{"formula": "Pb2BaTe2Se", "sg": "Immm", "xc": "LDA", "lowest optical phonon at the zone centre (negative if imaginary) [cm⁻¹]": 39.68}